Simulation summary

optB88-vdW predicts that SiSn in Pm-3m (remark: doubtful: it includes the strain energy of another functional's geometry) has an energy of formation of 0.53 eV/atom.
r²SCAN predicts that AgCu₃Ni₂Sn₂ in Pm has a calculated band gap of 0.00 eV.
PBE gives ZrTiSi4 in F222 (+1.6% biaxial strain in the (001) plane) a volume of 15.9 Å³/atom.
PET-MAD-S 1.6 (machine-learned potential) predicts that TaNbCN in P3m1 has an energy of formation of -0.53 eV/atom.
PBE gives calcite-type scandium borate (at p = 6 GPa) a change in volume of -3.525 %.
PBE gives Fe₂H₃P₃O₉ in P6₃/m (remark: not the ground state; doubtful) a hole mass (harmonic mean over directions) of 4.604 m_e.
PBE gives CdSnSe₂ in R3̄m a density of 6.260 g/cm³, a mean distance to the nearest neighbour of 2.926 Å, a lattice constant a of 4.200 Å, a lattice constant c of 20.27 Å and a mean distance from the Cd site to its 6 nearest neighbours of 2.895 Å.
In the lab, unstrained BeS (F-43m) shows a band gap of 5.5 eV. HSE06@PBE gives zinc blende beryllium sulfide in F4̄3m (ε_[001] = +1.5%, uniaxial) a calculated band gap of 4.03 eV.
PBE predicts that an isolated sheet of SnGePCl (both in-plane lattice constants changed by +1.5%) has an ionization energy of 5.57 eV.
PBE gives Hf₁₁VO₂₄ in Pmm2 (remark: doubtful) an energy of formation of -3.30 eV/atom.
MACE-MPA-0 (machine-learned potential) gives MgCdZnO₃ in P3m1 a bulk modulus of 99 GPa.
r²SCAN predicts that orthorhombic zinc silicon nitride has a mean electron mass of 0.34 m_e.
r²SCAN predicts that LiPdCd₂ in Fm3̄m (at p = 5 GPa) has a bulk modulus of 106 GPa.
GLLB-SC gives Pb₅CdTe₆ in C2/m a calculated smallest direct gap of 1.331 eV.
PBE predicts that Nb₃AlC₂ in P6₃/mmc has a volume of 13.5 Å³/atom.
PBEsol predicts that In₂NBr in R3m has a volume of 23.5 Å³/atom.
PET-OMAD-S+D3(BJ) (machine-learned potential) predicts that CuAsCl4 in C2/m has an energy of formation of -0.56 eV/atom.
r²SCAN predicts that SnGe2Si5 in P3m1 (at 6 GPa) has a calculated band gap of 0.00 eV.
PBE gives Zr₂PtNiSi₄ in Pm (under biaxial strain of -1% in the (001) plane) a calculated band gap of 0.00 eV.
PBEsol predicts that MnPtPd₂Ni₄ in P4mm has a volume of 12.4 Å³/atom.
PET-OMat-S (machine-learned potential) gives Ga₄AsSb₃ in P4̄3m (remark: without LO-TO splitting) a top optical phonon of 221 cm-1.
PBE predicts that hexagonal close-packed yttrium (under biaxial strain of -1.2% in the (0001) plane) (remark: without LO-TO splitting) has a top optical phonon of 144 cm-1.
When Rb (Im-3m) is measured, the bulk modulus is 2.5 GPa (bcc). PET-OMat-S (machine-learned potential) predicts that rubidium in Im3̄m has a bulk modulus of 4 GPa.
HSE06@PBE gives aluminum arsenate in I4̄ (under biaxial strain of -1.6% in the (001) plane) a calculated smallest direct gap of 6.413 eV.
PBEsol predicts that WMo2 in Fmmm (+1% uniaxial strain along [001]) has a longest distance from W to its first shell of neighbours of 2.740 Å and a mean transverse strain of -0.309 %.
PBE gives NaLiClBr in R3m a lowest optical phonon at the zone centre (negative if imaginary) of 78.76 cm⁻¹, a mean electronic relative permittivity of 2.900, a long-wavelength refractive index (mean over directions) of 1.703 and a birefringence (extraordinary less ordinary index) of -0.009.
As measured, unstrained C (diamond, Fd-3m) has an electron mass of 0.386 m_e (single crystal, conductivity, time-resolved cyclotron resonance). rSCAN predicts that BC8 carbon (under biaxial strain of -1.2% in the (110) plane) has a mean electron mass of 0.42 m_e.
PBEsol gives an isolated sheet of tungsten dioxide an electron affinity of 4.89 eV.
PW91 predicts that zinc blende SiGe has an energy of formation of 0.03 eV/atom.
PBE gives Hf2Zr3S10 in I4/mmm a volume of 20.3 Å³/atom.
PBEsol predicts that In₂AlGaN₄ in Cm (under biaxial strain of -1% in the (100) plane) has a lattice constant a of 12.27 Å, a lattice constant b of 3.293 Å, a lattice constant c of 5.749 Å, a density of 6.158 g/cm³, a mean distance to the nearest neighbour of 1.966 Å and a shortest distance from Ga to its first shell of neighbours of 1.948 Å.
PBE predicts that NiAl₂ in Immm has a density of states within about 0.2 eV of the Fermi level of 0.271 states/eV per atom and a mean Fermi velocity of 7.720 10⁵ m/s.